Relaxed structures from a DFT study of Ni on Ga's site at the threading edge (a-type) dislocation in GaN (P63mc)

They can include metastable forms and reference structures, such as a clean host or a free molecule. Learned potentials proposed many of the starting structures, and made any amorphous part.

The defect in the dipole's cell (Ga339N340Ni, net moment 1 μB), relaxed in r2SCAN:
680
Lattice="27.1075 0 -0.0001 1.6682 27.6389 -0.0003 0 0 10.3674" pbc="T T T"
Ga 19.461 0.162 0
Ga 22.812 0.193 0.004
Ga 16.082 0.298 0
Ga 26.234 0.371 0.005
Ga 2.534 0.547 0.003
Ga 12.682 0.504 0
Ga 5.929 0.694 0.002
Ga 9.291 0.68 0.001
Ga 24.465 2.946 -0.001
Ga 0.739 3.102 -0.001
Ga 4.158 3.298 -0.001
Ga 7.618 3.461 0
Ga 3.05 14.475 -0.001
Ga 25.586 16.943 0.006
Ga 1.478 17.19 0.006
Ga 4.532 17.348 0.004
Ga 7.624 17.408 0
Ga 10.715 17.367 -0.001
Ga 26.869 19.892 0.028
Ga 2.885 20.053 0.008
Ga 6.038 20.148 0.003
Ga 9.196 20.162 0
Ga 28.217 22.707 0.012
Ga 4.363 22.839 0.004
Ga 7.617 22.9 0.001
Ga 10.866 22.878 -0.001
Ga 22.796 25.028 0.014
Ga 19.359 25.153 0.003
Ga 26.305 25.289 0.017
Ga 15.946 25.375 -0.001
Ga 2.588 25.453 0.005
Ga 12.585 25.548 -0.001
Ga 5.944 25.585 0.002
Ga 9.265 25.622 0.001
Ga 25.096 22.613 0.128
N 18.027 8.423 1.944
N 21.156 8.365 1.944
N 24.294 8.404 1.945
N 27.404 8.542 1.945
N 14.938 8.57 1.944
N 3.322 8.777 1.937
N 11.921 8.786 1.936
N 6.144 9.177 1.888
N 9.104 9.18 1.887
N 22.698 11.149 1.933
N 19.632 11.169 1.932
N 16.601 11.321 1.936
N 25.75 11.265 1.937
N 1.631 11.511 1.939
N 13.61 11.535 1.936
N 4.569 11.807 1.923
N 10.678 11.817 1.922
N 7.624 11.931 1.918
N 21.168 13.9 1.914
N 24.2 13.965 1.923
N 18.167 14.061 1.927
N 15.191 14.295 1.935
N 27.157 14.259 1.94
N 3.032 14.498 1.937
N 12.214 14.52 1.933
N 6.081 14.641 1.934
N 9.168 14.648 1.932
N 22.68 16.597 1.871
N 19.714 16.763 1.906
N 25.576 17.005 1.945
N 16.77 17.05 1.932
N 1.473 17.213 1.945
N 13.772 17.251 1.937
N 4.527 17.36 1.944
N 7.623 17.417 1.941
N 10.719 17.38 1.94
N 21.27 19.418 1.877
N 18.434 19.788 1.921
N 23.872 19.782 1.877
N 15.418 19.974 1.937
N 6.042 20.149 1.949
N 12.33 20.102 1.944
N 9.195 20.164 1.947
N 19.463 0.137 1.97
N 22.811 0.164 1.972
N 16.087 0.266 1.967
N 26.233 0.338 1.967
N 2.532 0.514 1.967
N 12.685 0.473 1.966
N 5.929 0.673 1.971
N 9.291 0.66 1.971
N 17.829 2.904 1.962
N 21.137 2.865 1.962
N 24.464 2.92 1.963
N 14.479 3.042 1.963
N 0.74 3.071 1.963
N 4.157 3.264 1.968
N 11.075 3.251 1.968
N 7.618 3.451 1.982
N 19.52 5.611 1.955
N 22.775 5.609 1.955
N 16.26 5.694 1.957
N 26.055 5.69 1.958
N 2.279 5.858 1.962
N 12.954 5.859 1.961
N 5.694 6.135 1.973
N 9.546 6.135 1.973
N 26.919 19.916 1.951
N 2.9 20.06 1.951
N 20.802 22.313 1.966
N 24.975 22.525 1.96
N 17.41 22.584 1.955
N 28.216 22.69 1.961
N 4.367 22.826 1.958
N 14.119 22.764 1.954
N 7.617 22.889 1.957
N 10.863 22.869 1.955
N 22.807 25 1.985
N 19.364 25.119 1.973
N 15.945 25.347 1.963
N 26.298 25.256 1.974
N 2.588 25.423 1.965
N 12.585 25.527 1.962
N 5.943 25.563 1.964
N 9.264 25.604 1.964
Ga 22.702 18.357 2.523
Ga 19.476 1.993 2.591
Ga 22.805 2.017 2.593
Ga 16.126 2.113 2.591
Ga 26.188 2.172 2.594
Ga 12.736 2.315 2.594
Ga 2.486 2.351 2.596
Ga 5.915 2.53 2.599
Ga 9.316 2.519 2.598
Ga 17.871 4.749 2.589
Ga 21.145 4.71 2.59
Ga 24.43 4.762 2.591
Ga 0.652 4.904 2.592
Ga 14.568 4.883 2.59
Ga 4.046 5.099 2.597
Ga 11.19 5.09 2.595
Ga 7.621 5.316 2.635
Ga 22.737 7.449 2.59
Ga 16.432 7.534 2.59
Ga 19.574 7.452 2.589
Ga 25.895 7.527 2.592
Ga 1.904 7.679 2.594
Ga 13.338 7.685 2.592
Ga 4.918 7.896 2.594
Ga 10.328 7.897 2.592
Ga 21.16 10.198 2.587
Ga 24.256 10.238 2.589
Ga 18.074 10.259 2.587
Ga 15.036 10.414 2.588
Ga 27.319 10.379 2.591
Ga 3.204 10.617 2.588
Ga 12.044 10.628 2.586
Ga 6.124 10.966 2.587
Ga 9.126 10.969 2.586
Ga 19.628 12.991 2.58
Ga 22.7 12.969 2.581
Ga 25.755 13.092 2.588
Ga 16.613 13.159 2.584
Ga 1.616 13.356 2.589
Ga 13.632 13.38 2.584
Ga 4.592 13.617 2.591
Ga 10.66 13.629 2.588
Ga 7.626 13.729 2.589
Ga 21.157 15.701 2.565
Ga 24.23 15.773 2.579
Ga 18.165 15.886 2.578
Ga 15.208 16.139 2.583
Ga 27.146 16.107 2.593
Ga 3.038 16.322 2.594
Ga 12.211 16.347 2.588
Ga 6.089 16.458 2.593
Ga 9.163 16.466 2.591
Ga 19.757 18.571 2.561
Ga 16.863 18.894 2.582
Ga 25.437 18.883 2.568
Ga 1.393 19.043 2.599
Ga 13.837 19.086 2.586
Ga 4.493 19.187 2.593
Ga 7.622 19.244 2.591
Ga 10.747 19.208 2.589
Ga 22.207 20.997 2.557
Ga 18.98 21.564 2.577
Ga 26.601 21.731 2.579
Ga 15.703 21.792 2.581
Ga 2.77 21.888 2.589
Ga 12.46 21.931 2.586
Ga 6.007 21.98 2.591
Ga 9.234 21.995 2.589
Ga 21.043 24.157 2.592
Ga 24.612 24.266 2.589
Ga 17.591 24.409 2.587
Ga 28.041 24.514 2.588
Ga 14.221 24.597 2.587
Ga 4.297 24.659 2.592
Ga 7.612 24.726 2.591
Ga 10.906 24.706 2.59
Ga 22.807 26.882 2.593
Ga 19.416 26.974 2.591
Ga 26.229 27.079 2.592
Ga 16.009 27.185 2.591
Ga 2.535 27.255 2.594
Ga 5.927 27.405 2.594
Ga 12.621 27.372 2.592
Ga 9.275 27.451 2.593
Ga 7.625 8.449 2.716
N 22.701 18.324 4.443
N 21.147 4.724 4.548
N 17.874 4.763 4.548
N 24.43 4.781 4.549
N 14.573 4.901 4.55
N 16.44 7.528 4.535
N 19.576 7.452 4.537
N 22.736 7.451 4.537
N 25.888 7.527 4.536
N 1.887 7.67 4.532
N 13.357 7.671 4.531
N 4.884 7.87 4.522
N 10.364 7.869 4.521
N 7.625 8.154 4.509
N 18.067 10.245 4.528
N 21.159 10.189 4.528
N 24.261 10.228 4.53
N 15.029 10.393 4.53
N 27.328 10.362 4.531
N 3.214 10.598 4.528
N 12.035 10.606 4.527
N 6.14 10.924 4.505
N 9.112 10.926 4.504
N 19.617 12.972 4.517
N 22.705 12.956 4.518
N 16.598 13.137 4.524
N 25.774 13.072 4.524
N 1.634 13.335 4.532
N 13.616 13.356 4.528
N 4.608 13.595 4.523
N 10.645 13.605 4.521
N 7.627 13.708 4.518
N 21.148 15.675 4.49
N 24.251 15.749 4.504
N 18.153 15.866 4.513
N 15.196 16.115 4.527
N 27.159 16.086 4.536
N 3.051 16.305 4.534
N 12.2 16.328 4.529
N 6.094 16.444 4.531
N 9.159 16.452 4.529
N 19.748 18.549 4.481
N 16.864 18.872 4.526
N 25.474 18.853 4.521
N 1.401 19.033 4.546
N 13.836 19.071 4.534
N 4.498 19.181 4.541
N 7.623 19.239 4.539
N 10.746 19.2 4.537
N 22.234 21.057 4.518
N 26.642 21.725 4.543
N 15.711 21.796 4.547
N 12.464 21.936 4.546
N 6.007 21.987 4.549
N 9.235 22.001 4.547
N 19.477 2.015 4.557
N 22.809 2.042 4.557
N 16.125 2.14 4.555
N 26.188 2.204 4.555
N 12.734 2.345 4.558
N 2.487 2.385 4.559
N 9.314 2.541 4.568
N 5.916 2.554 4.569
N 0.646 4.927 4.55
N 4.041 5.126 4.56
N 11.194 5.114 4.559
N 7.62 5.326 4.593
N 19 21.57 4.551
N 2.774 21.893 4.551
N 21.047 24.189 4.571
N 24.609 24.328 4.556
N 17.594 24.436 4.555
N 28.044 24.543 4.559
N 14.222 24.618 4.553
N 4.298 24.681 4.556
N 7.612 24.743 4.554
N 10.906 24.722 4.553
N 22.81 26.906 4.568
N 19.414 27.004 4.561
N 26.23 27.118 4.558
N 16.007 27.216 4.556
N 2.537 27.29 4.558
N 5.929 27.432 4.56
N 12.618 27.397 4.558
N 9.275 27.472 4.559
Ga 22.678 16.586 5.144
Ga 21.293 19.41 5.117
Ga 19.461 0.163 5.184
Ga 22.812 0.196 5.188
Ga 16.084 0.296 5.184
Ga 26.237 0.375 5.19
Ga 2.535 0.549 5.187
Ga 12.683 0.503 5.184
Ga 5.93 0.695 5.185
Ga 9.292 0.68 5.184
Ga 17.828 2.925 5.181
Ga 21.138 2.886 5.182
Ga 24.466 2.947 5.183
Ga 0.74 3.103 5.183
Ga 14.478 3.069 5.18
Ga 4.158 3.299 5.183
Ga 11.074 3.283 5.181
Ga 7.618 3.461 5.184
Ga 19.522 5.62 5.178
Ga 22.775 5.621 5.179
Ga 16.264 5.703 5.176
Ga 26.051 5.704 5.178
Ga 2.272 5.872 5.174
Ga 12.961 5.868 5.172
Ga 5.697 6.162 5.17
Ga 9.544 6.161 5.169
Ga 18.028 8.415 5.179
Ga 21.156 8.361 5.179
Ga 24.293 8.4 5.18
Ga 27.401 8.531 5.181
Ga 14.942 8.555 5.179
Ga 3.315 8.757 5.18
Ga 11.93 8.763 5.179
Ga 6.176 9.121 5.159
Ga 9.074 9.123 5.159
Ga 22.701 11.138 5.177
Ga 19.626 11.155 5.177
Ga 25.76 11.249 5.181
Ga 16.592 11.303 5.177
Ga 1.642 11.49 5.179
Ga 13.601 11.511 5.177
Ga 4.59 11.779 5.176
Ga 10.659 11.789 5.174
Ga 7.625 11.906 5.174
Ga 21.162 13.883 5.17
Ga 24.213 13.949 5.176
Ga 18.155 14.042 5.172
Ga 27.173 14.236 5.179
Ga 15.177 14.27 5.175
Ga 3.05 14.476 5.183
Ga 12.199 14.497 5.179
Ga 6.089 14.625 5.181
Ga 9.162 14.632 5.18
Ga 19.713 16.749 5.164
Ga 16.763 17.027 5.173
Ga 25.579 16.984 5.174
Ga 1.483 17.195 5.19
Ga 13.764 17.232 5.18
Ga 4.534 17.348 5.187
Ga 7.625 17.408 5.184
Ga 10.714 17.367 5.182
Ga 23.855 19.658 5.205
Ga 18.455 19.764 5.178
Ga 26.912 19.899 5.202
Ga 15.429 19.961 5.18
Ga 2.903 20.056 5.193
Ga 6.044 20.149 5.187
Ga 12.334 20.096 5.183
Ga 9.197 20.162 5.184
Ga 20.836 22.316 5.174
Ga 17.425 22.595 5.174
Ga 28.231 22.715 5.197
Ga 4.368 22.842 5.188
Ga 14.126 22.775 5.18
Ga 7.619 22.901 5.185
Ga 10.867 22.879 5.182
Ga 22.801 25.033 5.199
Ga 19.363 25.149 5.186
Ga 26.313 25.304 5.202
Ga 15.947 25.374 5.183
Ga 2.592 25.457 5.189
Ga 12.586 25.548 5.183
Ga 5.946 25.586 5.186
Ga 9.265 25.623 5.184
Ga 25.14 22.657 5.305
N 21.257 19.425 7.033
N 12.685 0.473 7.149
N 17.829 2.903 7.146
N 21.138 2.865 7.145
N 24.464 2.919 7.147
N 14.479 3.042 7.147
N 0.74 3.071 7.147
N 19.52 5.611 7.139
N 22.775 5.609 7.139
N 16.26 5.694 7.141
N 26.055 5.69 7.141
N 2.278 5.858 7.146
N 12.954 5.859 7.145
N 18.027 8.423 7.128
N 21.156 8.365 7.127
N 24.294 8.404 7.128
N 27.404 8.542 7.128
N 14.938 8.57 7.128
N 3.322 8.777 7.121
N 11.921 8.785 7.119
N 6.144 9.176 7.072
N 9.104 9.18 7.071
N 22.698 11.148 7.116
N 19.631 11.168 7.117
N 16.601 11.321 7.12
N 25.75 11.265 7.12
N 1.631 11.512 7.122
N 13.61 11.535 7.12
N 4.569 11.807 7.107
N 10.678 11.817 7.105
N 7.624 11.931 7.101
N 21.165 13.897 7.1
N 24.2 13.966 7.105
N 18.167 14.061 7.11
N 15.191 14.294 7.118
N 27.156 14.259 7.123
N 3.032 14.498 7.121
N 12.214 14.52 7.117
N 6.08 14.641 7.117
N 9.168 14.648 7.116
N 22.673 16.586 7.057
N 19.713 16.765 7.091
N 25.572 17.014 7.12
N 16.768 17.05 7.115
N 1.473 17.213 7.129
N 13.771 17.251 7.121
N 4.526 17.36 7.127
N 7.623 17.417 7.125
N 10.718 17.38 7.123
N 18.428 19.788 7.113
N 23.869 19.762 7.117
N 26.914 19.909 7.141
N 15.415 19.974 7.123
N 2.9 20.06 7.137
N 6.041 20.149 7.134
N 12.328 20.102 7.128
N 9.194 20.164 7.131
N 20.797 22.315 7.144
N 24.983 22.523 7.126
N 17.405 22.586 7.135
N 28.217 22.688 7.146
N 4.367 22.826 7.142
N 14.117 22.765 7.137
N 7.617 22.889 7.14
N 10.863 22.869 7.139
N 15.945 25.348 7.146
N 2.588 25.423 7.149
N 12.584 25.527 7.146
N 5.943 25.563 7.148
N 9.264 25.604 7.147
N 19.464 0.136 7.154
N 22.811 0.163 7.155
N 16.087 0.267 7.15
N 26.232 0.337 7.151
N 2.532 0.514 7.15
N 5.929 0.673 7.155
N 9.291 0.66 7.154
N 4.157 3.264 7.152
N 11.075 3.251 7.152
N 7.618 3.451 7.166
N 5.694 6.135 7.157
N 9.546 6.135 7.157
N 22.807 24.998 7.17
N 19.363 25.119 7.156
N 26.296 25.253 7.159
Ga 22.685 18.354 7.678
Ga 19.759 18.576 7.748
Ga 19.477 1.993 7.775
Ga 22.805 2.017 7.777
Ga 16.126 2.114 7.775
Ga 26.188 2.171 7.778
Ga 12.736 2.316 7.778
Ga 2.486 2.351 7.78
Ga 5.915 2.53 7.783
Ga 9.316 2.519 7.782
Ga 17.871 4.749 7.773
Ga 21.145 4.709 7.774
Ga 24.43 4.762 7.774
Ga 0.652 4.904 7.776
Ga 14.568 4.883 7.773
Ga 4.046 5.099 7.781
Ga 11.19 5.09 7.779
Ga 7.62 5.316 7.818
Ga 22.737 7.449 7.774
Ga 16.432 7.534 7.774
Ga 19.574 7.452 7.773
Ga 25.895 7.527 7.775
Ga 1.904 7.679 7.777
Ga 13.338 7.685 7.775
Ga 4.918 7.896 7.777
Ga 10.328 7.897 7.776
Ga 21.16 10.198 7.77
Ga 24.256 10.238 7.773
Ga 18.073 10.259 7.772
Ga 15.036 10.414 7.772
Ga 27.319 10.38 7.775
Ga 3.204 10.617 7.772
Ga 12.044 10.628 7.769
Ga 6.124 10.966 7.771
Ga 9.126 10.969 7.77
Ga 19.626 12.99 7.765
Ga 22.7 12.969 7.764
Ga 25.754 13.092 7.771
Ga 16.613 13.159 7.767
Ga 1.616 13.356 7.772
Ga 13.632 13.38 7.768
Ga 4.592 13.617 7.775
Ga 10.659 13.629 7.772
Ga 7.626 13.729 7.773
Ga 21.153 15.698 7.75
Ga 24.231 15.775 7.758
Ga 18.164 15.888 7.76
Ga 15.207 16.139 7.767
Ga 27.142 16.108 7.771
Ga 3.038 16.322 7.778
Ga 12.211 16.347 7.772
Ga 6.088 16.458 7.776
Ga 9.163 16.465 7.774
Ga 16.859 18.893 7.768
Ga 25.438 18.877 7.788
Ga 1.392 19.042 7.782
Ga 13.836 19.086 7.771
Ga 4.493 19.186 7.778
Ga 7.622 19.244 7.775
Ga 10.746 19.208 7.773
Ga 22.154 20.988 7.786
Ga 18.969 21.567 7.76
Ga 26.6 21.727 7.763
Ga 15.701 21.793 7.764
Ga 2.77 21.888 7.775
Ga 12.46 21.931 7.769
Ga 6.007 21.98 7.775
Ga 9.233 21.995 7.773
Ga 21.04 24.159 7.777
Ga 24.608 24.256 7.776
Ga 17.589 24.411 7.771
Ga 28.041 24.512 7.773
Ga 14.221 24.597 7.771
Ga 4.297 24.658 7.776
Ga 7.611 24.726 7.775
Ga 10.906 24.706 7.774
Ga 22.807 26.881 7.778
Ga 19.415 26.975 7.775
Ga 26.228 27.077 7.778
Ga 16.008 27.185 7.775
Ga 2.534 27.254 7.778
Ga 5.927 27.405 7.778
Ga 12.621 27.372 7.775
Ga 9.275 27.451 7.777
Ga 7.625 8.449 7.9
N 22.77 18.356 9.595
N 19.477 2.014 9.741
N 22.809 2.04 9.741
N 16.124 2.141 9.739
N 26.187 2.2 9.739
N 12.734 2.346 9.742
N 2.486 2.383 9.743
N 21.147 4.723 9.732
N 17.874 4.763 9.732
N 24.43 4.78 9.732
N 0.646 4.926 9.734
N 14.574 4.901 9.734
N 4.041 5.125 9.743
N 11.194 5.114 9.743
N 16.441 7.53 9.719
N 19.576 7.452 9.72
N 22.735 7.45 9.721
N 25.888 7.526 9.72
N 1.887 7.668 9.715
N 13.358 7.672 9.715
N 4.885 7.87 9.706
N 10.364 7.869 9.705
N 7.626 8.154 9.693
N 18.07 10.248 9.713
N 21.158 10.189 9.712
N 24.261 10.227 9.714
N 15.031 10.394 9.714
N 27.329 10.36 9.714
N 3.216 10.596 9.712
N 12.036 10.607 9.71
N 6.141 10.924 9.689
N 9.112 10.927 9.688
N 19.624 12.982 9.701
N 22.704 12.954 9.7
N 16.602 13.139 9.708
N 25.776 13.066 9.708
N 1.638 13.329 9.714
N 13.618 13.356 9.712
N 4.609 13.595 9.707
N 10.645 13.605 9.705
N 7.627 13.708 9.702
N 21.172 15.7 9.677
N 24.256 15.731 9.685
N 18.165 15.871 9.696
N 15.201 16.116 9.711
N 27.166 16.069 9.715
N 3.05 16.306 9.718
N 12.202 16.328 9.713
N 6.093 16.445 9.715
N 9.159 16.452 9.713
N 19.808 18.56 9.672
N 25.435 18.779 9.749
N 16.885 18.87 9.711
N 1.369 19.029 9.73
N 13.844 19.071 9.719
N 4.485 19.18 9.726
N 7.619 19.239 9.723
N 10.747 19.2 9.721
N 22.172 21.087 9.722
N 18.978 21.578 9.731
N 26.622 21.714 9.726
N 15.707 21.795 9.73
N 2.765 21.89 9.735
N 12.462 21.935 9.73
N 6.004 21.986 9.732
N 9.233 22 9.731
N 24.599 24.305 9.744
N 17.59 24.438 9.739
N 28.039 24.536 9.742
N 14.221 24.617 9.737
N 4.296 24.678 9.74
N 7.611 24.742 9.738
N 10.906 24.722 9.737
N 19.412 27.007 9.744
N 26.226 27.109 9.743
N 16.005 27.217 9.74
N 2.535 27.287 9.742
N 5.928 27.431 9.743
N 12.618 27.397 9.742
N 9.274 27.472 9.743
N 9.314 2.541 9.752
N 5.916 2.553 9.752
N 7.62 5.326 9.777
N 21.036 24.195 9.754
N 22.81 26.903 9.752
Ga 6.176 9.12 10.343
Ga 9.074 9.123 10.342
Ga 22.711 16.606 10.33
Ga 19.725 16.757 10.349
Ga 21.365 19.425 10.34
Ni 23.882 19.694 10.32
Ga 17.828 2.925 10.365
Ga 21.139 2.885 10.366
Ga 14.478 3.07 10.364
Ga 11.074 3.283 10.365
Ga 19.522 5.62 10.362
Ga 22.774 5.62 10.363
Ga 16.264 5.703 10.36
Ga 26.051 5.703 10.361
Ga 2.272 5.87 10.357
Ga 12.961 5.869 10.356
Ga 5.697 6.162 10.354
Ga 9.544 6.162 10.353
Ga 18.029 8.417 10.362
Ga 21.156 8.362 10.362
Ga 24.293 8.399 10.363
Ga 27.402 8.529 10.365
Ga 14.943 8.556 10.363
Ga 3.316 8.755 10.364
Ga 11.93 8.763 10.363
Ga 22.7 11.137 10.361
Ga 19.628 11.161 10.36
Ga 25.761 11.246 10.365
Ga 16.593 11.305 10.361
Ga 1.644 11.487 10.363
Ga 13.602 11.512 10.36
Ga 4.59 11.779 10.36
Ga 10.659 11.789 10.358
Ga 7.626 11.907 10.357
Ga 21.171 13.895 10.353
Ga 24.213 13.939 10.361
Ga 18.159 14.047 10.357
Ga 27.177 14.226 10.363
Ga 15.179 14.271 10.359
Ga 12.2 14.497 10.363
Ga 6.089 14.625 10.365
Ga 9.162 14.632 10.363
Ga 16.769 17.026 10.358
Ga 13.767 17.231 10.364
Ga 18.483 19.765 10.355
Ga 15.441 19.959 10.363
Ga 12.338 20.095 10.366
Ga 20.801 22.322 10.361
Ga 17.415 22.596 10.36
Ga 14.123 22.774 10.363
